With HISS, we obtain for Au3BiS4 in I-42m (remark: without LO-TO splitting) a highest zone-center phonon frequency of 275 cm⁻¹.